HSE06 predicts that rhombohedral Li<sub>2</sub>MgCoF<sub>6</sub> in R3 has a formation energy per atom of -3.1 eV/atom.